B3LYP run on PbPtYLi (#216), same cell size and shape as LiYPtSn finished: calculated minimum direct energy gap = 1.530 eV